| Formula | Symmetry | Case | Theory | Result |
|---|---|---|---|---|
| Hg3S2Te | P3m1 | - | PET-OMat-S (machine-learned potential) | V/N 30.2 Å^3/atom |
| InGaAlSb3 | Imm2 | +1% biaxial strain in the (100) plane | PET-OMat-S (machine-learned potential) | minimum optical phonon frequency ω_min at the Γ point (imaginary modes negative) 43.79 cm-1 |
| hexagonal close-packed Al | - | - | AM05 | DOS within ~0.2 eV of E_F 0.407 states/eV per atom; Fermi velocity averaged over the Fermi surface 15.06 10⁵ m/s |
| Nb2Se5 | C2/m | lattice fixed to that of Nb2S5 | GGA-PBEsol | DOS within ~0.2 eV of E_F 0.348 states/eV per atom |